Simulation summary

| Crystal | System | Method | Remark | Nearest-neighbour Si_ads–W_surf distance [Å] | Nearest-neighbour H_ads–W_surf distance [Å] | Nearest-neighbour I_ads–W_surf distance [Å] | Maximum Si–H bond distance in the adsorbate [Å] | d_Si–I of the adsorbed species [Å] |
|---|---|---|---|---|---|---|---|---|
| SiH2I adsorbed on the W-precovered (18.5 nm⁻²), Si-terminated (112) surface of tetragonal WSi2 | slab area 1.24 × 10⁻¹⁴ cm² per cell | rev-vdW-DF2 | an adsorbed state may be short-lived; the layer is metastable | 2.46 | 1.90 | 2.87 | 1.71 | 2.60 |